Computed values

[r2SCAN+SOC] Hf3TiC2N2 [P4mm]: electronic DOS in a window of about ±0.4 eV centered on the Fermi energy = 0.228 states/eV per atom
[GGA-PBEsol] TiNbRu₂ [No. 123]: electronic DOS in a window of about ±0.4 eV centered on the Fermi energy = 0.826 states/eV per atom
[GGA-PBE] Ni₃CuAl₄ [No. 123], Pd_Ni (site 2 of 3), substituted fraction x = 1/12: electronic DOS in a window of about ±0.4 eV centered on the Fermi energy = 0.320 states/eV per atom
[GGA-PBE] NbW₂MoS₈ [No. 25], neutral V_S (site 4 of 4), periodic cell with 24 atoms (remark: doubtful): electronic DOS in a window of about ±0.4 eV centered on the Fermi energy = 0.280 states/eV per atom
[GGA-PBE] NbMoN2 [P63/mmc], O substituting for N, 1 in 16: electronic DOS in a window of about ±0.4 eV centered on the Fermi energy = 0.363 states/eV per atom
[GGA-PBEsol] TaW₂N₃ [No. 187], neutral V_W, periodic cell with 24 atoms: electronic DOS in a window of about ±0.4 eV centered on the Fermi energy = 0.249 states/eV per atom
[GGA-PBE] ZrGaH3 [C2/c], F substituting for H (next to 2 Ga, 2 H and 1 Zr), 1 in 18: electronic DOS in a window of about ±0.4 eV centered on the Fermi energy = 0.199 states/eV per atom
[GGA-PBE] Ru₂Al₃ [No. 139]: electronic DOS in a window of about ±0.4 eV centered on the Fermi energy = 0.314 states/eV per atom
[DFT-LDA] MnNiP [No. 62]: electronic DOS in a window of about ±0.4 eV centered on the Fermi energy = 0.604 states/eV per atom, spin polarisation in the vicinity of the Fermi level = -37.04 %, largest on-site spin moment = 2.556 μ_B
[GGA-PBE] GaAlNAs [P3m1], Ge substituting for As, 1 in 9: electronic DOS in a window of about ±0.4 eV centered on the Fermi energy = 0.158 states/eV per atom
[GGA-PBEsol] CoNi₃Si₈ [No. 47], neutral V_Ni (site 2 of 2), periodic cell with 24 atoms: electronic DOS in a window of about ±0.4 eV centered on the Fermi energy = 0.253 states/eV per atom
[GGA-PBEsol] MgSc₂Ga₂ [No. 127]: electronic DOS in a window of about ±0.4 eV centered on the Fermi energy = 0.703 states/eV per atom